When zinc-blende aluminum phosphide (F-43m, No. 216) is calculated with LDA+SOC, the cell volume per atom is 20.2 Å3/atom.